At the r²SCAN level, MgZr2Al2 (P4/mbm) shows a R(450 nm) of 46 %, a R(550 nm) of 52 %, a R(633 nm) of 55 % and a R(650 nm) of 56 %.
At the r²SCAN level, WCo3 (I4/mmm) shows an intraband plasma frequency of 3.45 eV, a Fermi velocity vF (rms) of 3.16 ×10⁵ m/s, a bulk resistivity × electron mean free path of 15.0 ×10⁻¹⁶ Ω m², a minimum plasma frequency of 2.10 eV, a highest plasma frequency ωp in any direction of 3.95 eV and a resistivity × MFP along the best axis of 11.7 ×10⁻¹⁶ Ω m².